Relaxed structures from a DFT study of one added water molecule (whole or as two hydroxyls) in amorphous InGaZnO4 of low density (5.53 g/cm³)

They can include metastable forms and reference structures, such as a clean host or a free molecule. Learned potentials proposed many of the starting structures, and made any amorphous part.

A periodic cell (24 Ga, 2 H, 24 In, 97 O and 24 Zn atoms), relaxed in r2SCAN:
171
Lattice="13.0894 0 0 0 13.0894 0 0 0 13.0894" pbc="T T T"
Ga 9.523 2.292 0.045
O 7.798 1.727 0.092
O 9.453 4.116 0.139
O 7.909 9.363 0.122
Zn 3.674 4.003 0.208
Zn 7.439 12.888 0.175
Ga 4.425 0.703 0.275
O 11.455 12.022 0.34
O 4.921 2.512 0.373
O 9.66 6.704 0.365
In 9.642 10.682 0.353
H 4.839 11.198 0.381
In 12.928 10.364 0.544
O 1.787 3.462 0.584
O 4.208 10.491 0.645
O 5.083 7.896 0.934
O 12.946 6.228 1.024
Zn 11.288 7.543 0.982
Ga 6.511 2.377 1.311
O 1.456 9.016 1.328
Zn 7.129 8.366 1.447
Zn 2.524 11.135 1.411
O 3.057 0.076 1.454
O 0.249 1.181 1.514
O 11.094 9.535 1.467
O 8.414 11.851 1.546
O 6.007 0.456 1.615
O 10.454 1.813 1.57
In 8.736 5.193 1.83
O 4.175 5.007 1.866
Ga 5.328 6.372 2.015
Ga 1.047 2.724 2.113
O 7.163 6.553 2.064
O 0.721 11.562 2.074
In 11.608 0.129 2.151
Zn 4.557 9.325 2.232
O 7.331 3.667 2.347
O 12.71 3.792 2.601
Ga 11.03 2.958 2.933
O 6.455 9.706 2.909
Zn 3.928 3.53 3.108
In 12.873 5.831 3.077
O 11.352 7.4 3.146
Ga 7.738 11.145 3.058
Zn 1.612 8.724 3.223
O 5.441 2.294 3.287
O 10.067 4.458 3.322
O 3.108 10.049 3.261
Ga 5.721 0.428 3.41
Zn 2.679 0.548 3.379
O 2.331 2.446 3.378
O 4.822 7.389 3.586
In 11.148 9.624 3.567
O 11.615 11.729 3.667
O 1.52 6.861 3.758
O 9.095 10.214 3.85
Ga 0.34 11.484 3.841
O 11.54 1.474 3.949
O 7.149 12.547 4.122
Ga 6.868 3.099 4.202
O 4.287 12.906 4.345
Zn 3.306 6.43 4.359
Ga 6.052 8.535 4.385
O 0.291 9.702 4.453
O 8.537 2.35 4.634
O 1.645 12.416 4.691
O 3.789 4.565 4.781
Ga 10.914 6.901 4.916
O 7.638 7.89 4.915
In 3.525 11.013 5.044
O 6.775 4.66 5.212
O 12.369 5.783 5.173
Ga 8.834 9.216 5.366
In 9.346 4.016 5.544
O 10.614 8.676 5.456
O 9.492 6.039 5.561
O 5.191 9.69 5.55
O 6.236 1.851 5.727
In 7.937 0.602 5.754
Ga 11.323 1.337 5.777
Zn 1.007 6.51 5.827
Zn 2.621 3.451 6.002
Ga 5.136 5 6.016
O 11.051 3.13 6.23
O 2.916 6.861 6.275
Ga 0.712 9.682 6.331
O 9.881 0.344 6.423
O 2.753 1.647 6.413
In 4.638 0.811 6.458
In 7.642 6.401 6.477
O 2.554 9.722 6.482
O 5.59 6.705 6.579
In 1.418 0.027 6.727
Zn 4.24 8.191 6.739
O 1.3 4.648 6.831
O 8.11 9.982 6.809
O 12.803 1.187 6.861
O 0.215 8.015 6.852
O 3.479 12.163 6.904
Zn 6.33 10.593 6.95
O 13.076 11.223 7.041
O 6.474 12.555 7.061
In 12.481 4.081 7.301
O 4.209 4.196 7.385
O 8.546 4.486 7.57
Zn 2.851 5.575 7.8
O 11.599 5.84 8.132
O 8.503 7.303 8.115
Ga 12.158 7.585 8.15
O 5.063 9.414 8.22
Zn 8.984 9.156 8.326
In 3.342 10.681 8.341
Zn 9.612 0.258 8.37
In 11.572 11.158 8.494
O 11.028 8.986 8.612
Ga 6.574 0.331 8.731
O 4.982 1.307 8.691
O 8.07 1.382 8.698
O 9.478 11.314 8.736
O 1.458 0.143 8.917
In 9.636 5.806 8.893
Zn 12.868 1.222 8.966
Zn 4.885 3.339 8.964
Zn 8.032 3.302 9.058
O 12.32 3.067 9.187
O 11.294 0.108 9.291
O 2.56 6.521 9.376
O 1.689 10.031 9.354
O 3.073 3.082 9.78
O 6.413 4.05 9.822
O 13.029 7.531 9.832
Zn 1.814 8.24 9.829
Ga 5.847 8.685 9.774
In 3.164 0.978 9.882
O 6.631 12.018 9.904
O 7.656 9.094 10.004
O 3.644 11.984 10.013
O 9.599 4.184 10.3
O 5.274 7.029 10.293
O 12.217 10.892 10.511
In 8.426 11.042 10.493
In 1.122 11.672 10.547
Ga 11.226 3.269 10.649
Zn 0.021 5.796 10.607
H 3.023 3.4 10.691
O 10.149 6.888 10.747
In 11.544 8.805 10.765
Ga 6.11 5.475 10.928
Ga 3.319 6.31 11.037
Ga 5.161 11.612 10.974
O 5.183 9.795 11.09
O 0.182 0.428 11.31
O 9.854 9.688 11.526
In 11.228 12.902 11.454
O 12.049 4.601 11.65
O 10.612 1.864 11.681
O 7.696 6.036 11.669
O 2.805 8.029 11.698
O 4.438 5.065 11.791
In 8.508 8.005 11.761
Ga 9.577 5.424 11.933
O 1.569 5.742 11.853
O 3.115 0.945 11.969
O 9.091 12.312 11.964
O 12.559 8.531 12.54
Zn 4.324 8.883 12.525
O 5.546 12.5 12.501
O 1.441 11.371 12.6
Zn 0.355 4.574 13.047
In 1.383 0.429 13.052
In 1.238 7.489 13.073

A periodic cell (24 Ga, 2 H, 24 In, 97 O and 24 Zn atoms), relaxed in HSE06:
171
Lattice="13.0894 0 0 0 13.0894 0 0 0 13.0894" pbc="T T T"
O 7.79 1.71 0.126
Ga 9.505 2.287 0.051
O 9.435 4.111 0.113
O 7.949 9.326 0.125
Zn 3.697 4.002 0.209
Ga 4.415 0.698 0.314
O 4.931 2.495 0.341
In 9.647 10.679 0.334
O 11.459 12.021 0.342
Zn 7.398 12.894 0.266
O 9.664 6.683 0.36
H 4.808 11.21 0.387
O 1.8 3.459 0.579
In 12.918 10.37 0.552
O 4.189 10.494 0.648
O 5.093 7.909 0.94
O 12.958 6.241 1.029
Zn 11.283 7.543 0.982
Ga 6.483 2.368 1.339
O 1.433 9.024 1.331
O 3.028 0.072 1.446
Zn 7.137 8.35 1.448
Zn 2.507 11.132 1.417
O 0.245 1.181 1.485
O 11.092 9.542 1.459
O 8.406 11.807 1.532
O 10.467 1.809 1.559
O 5.993 0.479 1.723
In 8.76 5.194 1.813
O 4.167 5.031 1.855
Ga 5.327 6.385 2.01
In 11.619 0.129 2.137
Ga 1.051 2.713 2.094
O 7.163 6.527 2.051
O 0.709 11.558 2.085
Zn 4.568 9.348 2.231
O 7.396 3.656 2.323
O 12.726 3.8 2.579
Ga 11.053 2.96 2.909
O 6.458 9.681 2.91
Ga 7.731 11.123 3.049
Zn 3.879 3.572 3.122
In 12.871 5.835 3.07
O 11.344 7.401 3.124
O 5.433 2.415 3.204
Zn 1.59 8.737 3.226
O 10.081 4.446 3.296
O 3.106 10.036 3.271
Zn 2.69 0.541 3.378
O 2.314 2.435 3.368
Ga 5.753 0.538 3.57
O 4.824 7.376 3.592
In 11.134 9.625 3.553
O 11.606 11.728 3.647
O 1.502 6.87 3.761
O 9.089 10.181 3.828
Ga 0.326 11.486 3.849
O 11.543 1.478 3.937
Ga 6.891 3.155 4.133
O 7.177 12.497 4.125
O 4.266 12.885 4.336
Zn 3.287 6.449 4.359
Ga 6.042 8.526 4.388
O 0.275 9.71 4.464
O 8.503 2.381 4.702
O 1.626 12.407 4.71
O 3.738 4.581 4.804
Ga 10.889 6.888 4.881
O 7.62 7.884 4.93
In 3.515 11.01 5.04
O 12.353 5.797 5.144
O 6.72 4.605 5.267
Ga 8.829 9.199 5.349
O 6.166 1.589 5.417
O 10.602 8.656 5.428
O 9.453 6.018 5.493
O 5.186 9.691 5.546
In 9.389 4.005 5.565
In 7.972 0.547 5.711
Ga 11.352 1.34 5.765
Zn 0.986 6.516 5.824
Ga 5.087 5.025 6.021
Zn 2.608 3.448 6.053
O 11.098 3.134 6.221
O 2.909 6.873 6.282
Ga 0.712 9.686 6.336
O 9.895 0.367 6.408
O 2.77 1.637 6.439
In 4.63 0.765 6.486
In 7.635 6.373 6.463
O 2.551 9.735 6.493
O 5.592 6.709 6.573
In 1.428 0.023 6.737
Zn 4.241 8.204 6.74
O 8.124 9.98 6.789
O 12.81 1.154 6.864
O 1.273 4.656 6.853
O 0.216 8.023 6.864
Zn 6.345 10.59 6.933
O 3.471 12.148 6.905
O 13.071 11.206 7.071
O 6.497 12.557 7.088
In 12.475 4.083 7.346
O 4.186 4.215 7.401
O 8.58 4.489 7.567
Zn 2.824 5.602 7.809
O 11.585 5.851 8.115
O 8.501 7.283 8.086
Ga 12.155 7.59 8.151
O 5.067 9.43 8.228
Zn 8.976 9.138 8.31
Zn 9.624 0.275 8.356
In 3.358 10.693 8.355
In 11.558 11.152 8.495
O 11.018 8.978 8.614
Ga 6.596 0.338 8.746
O 5.006 1.318 8.659
O 8.076 1.403 8.677
O 9.479 11.326 8.713
O 1.477 0.13 8.934
In 9.639 5.817 8.893
Zn 12.866 1.202 8.973
Zn 4.876 3.347 8.971
Zn 8.045 3.319 9.068
O 12.303 3.049 9.19
O 11.291 0.096 9.301
O 2.543 6.521 9.405
O 1.746 10.051 9.404
O 3.088 3.045 9.806
O 6.413 4.078 9.801
O 13.021 7.535 9.832
Ga 5.853 8.708 9.779
In 3.184 0.956 9.89
Zn 1.805 8.25 9.862
O 7.664 9.112 9.989
O 3.742 12.009 9.979
O 6.684 12.079 9.972
O 9.611 4.2 10.296
O 5.276 7.054 10.29
O 12.215 10.87 10.486
In 8.464 11.052 10.477
In 1.083 11.67 10.549
Zn 0.063 5.802 10.615
Ga 11.23 3.277 10.665
H 3.042 3.356 10.713
O 10.135 6.889 10.743
In 11.545 8.805 10.764
Ga 6.103 5.496 10.911
Ga 5.205 11.633 11.005
Ga 3.314 6.322 11.057
O 5.22 9.816 11.108
O 0.164 0.415 11.311
O 9.858 9.681 11.51
In 11.215 12.919 11.464
O 12.098 4.587 11.633
O 10.6 1.874 11.683
O 7.687 6.059 11.65
O 2.809 8.036 11.718
In 8.512 8.014 11.737
O 4.445 5.078 11.779
Ga 9.54 5.43 11.924
O 1.581 5.771 11.883
O 3.116 0.911 11.97
O 9.139 12.295 11.951
O 12.562 8.546 12.532
Zn 4.333 8.898 12.525
O 1.413 11.374 12.594
O 5.535 12.483 12.569
In 1.381 0.419 13.037
Zn 0.372 4.586 13.059
In 1.228 7.51 13.08

A periodic cell (24 Ga, 24 In, 96 O and 24 Zn atoms), relaxed in r2SCAN:
168
Lattice="13.0894 0 0 0 13.0894 0 0 0 13.0894" pbc="T T T"
In 1.381 0.395 0.046
In 1.242 7.426 -0.001
Ga 9.484 2.22 0.121
O 7.931 9.307 0.085
O 7.761 1.655 0.181
Zn 3.688 3.928 0.235
O 9.381 4.041 0.176
Zn 7.357 12.835 0.292
Ga 4.43 0.61 0.44
O 9.708 6.629 0.423
In 9.629 10.655 0.36
O 11.468 11.992 0.39
O 4.894 2.437 0.471
O 1.75 3.469 0.607
In 12.903 10.323 0.594
O 5.026 7.916 0.876
O 12.993 6.19 1.041
Zn 11.292 7.543 1.007
Ga 6.485 2.329 1.407
Zn 7.109 8.386 1.43
O 1.412 9.008 1.398
O 11.06 9.527 1.507
O 0.247 1.167 1.575
O 10.445 1.752 1.637
Zn 2.393 11.098 1.551
O 8.392 11.793 1.569
O 3.041 13.013 1.565
O 6.001 0.429 1.816
In 8.74 5.186 1.838
O 4.135 5.029 1.86
Ga 5.313 6.362 1.984
O 7.131 6.559 2.032
Ga 1.032 2.728 2.139
In 11.626 0.079 2.216
Zn 4.39 9.124 2.195
O 0.569 11.561 2.183
O 7.37 3.655 2.372
O 12.678 3.778 2.619
O 6.355 9.692 2.843
Ga 11.01 2.924 2.979
Zn 3.897 3.558 3.112
In 12.848 5.809 3.101
Ga 7.665 11.114 3.066
O 11.353 7.393 3.162
O 3.126 10.104 3.167
O 5.424 2.389 3.272
Zn 1.502 8.725 3.269
O 2.321 2.442 3.398
O 10.051 4.429 3.365
Zn 2.672 0.549 3.472
O 4.765 7.433 3.534
In 11.084 9.623 3.592
Ga 5.749 0.516 3.658
O 1.484 6.86 3.787
O 9.008 10.113 3.812
O 11.528 11.721 3.8
O 11.545 1.469 4.026
Ga 0.258 11.49 3.971
Ga 6.894 3.126 4.185
O 7.151 12.447 4.223
Zn 3.277 6.442 4.36
Ga 6.021 8.566 4.352
O 4.249 12.891 4.416
O 0.293 9.698 4.535
O 8.513 2.344 4.742
O 3.758 4.595 4.78
O 1.62 12.387 4.764
Ga 10.89 6.901 4.933
O 7.561 7.878 4.953
In 3.507 11.017 5.066
O 12.329 5.773 5.195
O 6.752 4.622 5.264
Ga 8.784 9.189 5.379
O 6.164 1.594 5.497
O 10.571 8.672 5.467
O 5.175 9.701 5.545
In 9.356 4.024 5.59
O 9.449 6.05 5.561
In 7.961 0.527 5.808
Zn 0.969 6.487 5.841
Ga 11.326 1.348 5.856
Zn 2.606 3.425 5.978
Ga 5.11 4.99 6.023
O 11.03 3.131 6.344
O 2.891 6.874 6.273
O 2.748 1.624 6.388
Ga 0.741 9.663 6.41
O 9.891 0.347 6.511
In 7.616 6.397 6.536
O 2.583 9.702 6.496
In 4.613 0.779 6.586
O 5.556 6.684 6.63
In 1.423 0.031 6.816
O 1.278 4.618 6.814
Zn 4.229 8.203 6.751
O 8.113 10.018 6.814
O 12.809 1.212 6.944
O 0.194 7.993 6.868
Zn 6.324 10.612 6.959
O 3.46 12.133 6.98
O 0.041 11.219 7.128
O 6.455 12.57 7.184
O 4.191 4.12 7.347
In 12.505 4.021 7.411
O 8.508 4.516 7.597
Zn 2.846 5.557 7.738
O 8.567 7.338 8.111
Ga 12.202 7.583 8.223
O 5.094 9.446 8.231
O 11.668 5.802 8.306
Zn 9.032 9.207 8.329
In 3.355 10.679 8.439
Zn 9.593 0.284 8.458
O 11.072 9.004 8.647
In 11.605 11.183 8.564
O 4.931 1.34 8.783
O 8.021 1.392 8.771
O 9.5 11.332 8.78
Ga 6.523 0.333 8.87
In 9.625 5.799 8.93
O 1.507 0.225 8.993
Zn 4.805 3.396 9.026
Zn 12.9 1.209 9.084
Zn 7.976 3.331 9.115
O 12.351 3.062 9.327
O 11.297 0.123 9.36
O 2.726 6.307 9.429
O 1.779 9.883 9.447
O 6.356 4.151 9.811
Ga 5.913 8.837 9.802
O 13.076 7.534 9.888
O 3.071 3.314 9.986
Zn 1.976 8.021 10.011
O 7.72 9.166 9.992
O 6.564 12.02 10.042
In 3.105 1.171 10.061
O 3.569 12.034 10.137
O 9.543 4.121 10.276
In 8.428 11.082 10.539
Zn 12.748 5.788 10.599
O 5.512 7.23 10.564
O 12.314 10.895 10.562
In 1.275 11.589 10.639
Ga 11.13 3.202 10.693
Ga 2.872 5.032 10.755
O 10.195 6.846 10.771
In 11.611 8.841 10.801
Ga 6.079 5.516 11.006
Ga 5.071 11.588 11.137
O 5.097 9.776 11.176
O 0.24 0.345 11.372
O 9.887 9.667 11.535
In 11.27 12.862 11.513
O 1.317 5.511 11.688
O 7.75 5.982 11.702
In 8.526 7.959 11.714
O 10.6 1.806 11.759
O 11.757 4.616 11.771
O 2.625 8.112 11.82
O 4.392 5.106 11.863
Ga 9.677 5.362 11.997
O 9.136 12.302 12.009
O 3.118 0.918 12.116
Zn 4.482 8.08 12.092
O 12.525 8.479 12.617
O 5.52 12.459 12.643
O 1.507 11.326 12.75
Zn 0.247 4.513 13.05
